{"compound": "hafnium titanium chromium silicide Hf3TiCr2Si4", "space_group": "Amm2, No. 38", "method": "r2SCAN+SOC", "density of states within about 0.2 eV of the Fermi energy [states/eV per atom]": 0.447}